When thermal ALD of Mo on Mo(110) from Mo(PhMe)2, then N2H4 (doses: 10 Pa for 2 s then 100 Pa for 10 s, with 5 s purges) is calculated with a mean-field microkinetic model on RPBE//rev-vdW-DF2 (worse than guessing on published processes) (remark: this model missed its lab check; the model has no sink for the precursor's carbon, so any that stays limits growth; saturation is unsure, as dense layers rebuild the surface; no growth of Mo, with solid Mo2C favoured; that may be false, as this functional puts deposition too far uphill; not yet steady), the net growth per cycle (GPC) of Mo at 400 °C is 0.0065 atoms/nm².